Calculated properties

Cu3MoTe4 (P-43m)
functional: r2SCAN+rVV10
magnetic moment per atom: 0.12 μ_B/atom

hexagonal yttrium indate (P6$_{3}$cm)
functional: r2SCAN
magnetic moment per atom: 0.00 μ_B/atom

Sr$_{2}$FePdO$_{6}$ (R-3)
functional: r2SCAN
magnetic moment per atom: 0.00 μ_B/atom

Y5GeSe4 (I4/m)
functional: r2SCAN
magnetic moment per atom: 0.00 μ_B/atom

Y$_{2}$Ni$_{2}$Ga$_{7}$Ge (Amm2)
functional: r2SCAN
magnetic moment per atom: 0.00 μ_B/atom

K6Co2O5 (P42/mnm)
functional: r2SCAN+rVV10
magnetic moment per atom: 0.00 μ_B/atom

K$_{3}$B$_{6}$O$_{10}$Br (R3m)
functional: r2SCAN+rVV10
magnetic moment per atom: 0.00 μ_B/atom

Cu$_{7}$V$_{6}$O$_{19}$ (P-1)
functional: r2SCAN+U+rVV10
magnetic moment per atom: 0.00 μ_B/atom